DFT results

With r²SCAN, we obtain for SrAuSi3 [I4mm] a volume of 19.4 Å³/atom.
Calculations on In2AlSb3 [I-4m2] with GGA-PBEsol yield a volume of 32.7 Å³/atom.
With vdW-DF-cx, we obtain for ordered W0.5Mo0.5N [Pmm2] (-0.75% strain applied along the [100] axis) a volume of 10.1 Å³/atom.
Calculations on PtCo7Si4 [Pmm2] with PET-OMat-S (machine-learned potential) yield a volume of 11.4 Å³/atom.